Calculated properties

[r²SCAN] AgCuIn4 [I422], Mg substituting for Ag, 12.5% Mg: ⟨dNN⟩ (dopant site, 10-fold coordination) = 2.892 Å, per-atom volume change ΔV/V0 = 0.285 %